N adatom on the bare β-Si3N4(10-10) surface (0.76 adsorbates per nm²) was studied in r²SCAN+rVV10 (remark: a bond of the surface opens), where its shortest N-Si bond length between adsorbate and surface equals 1.75 Å.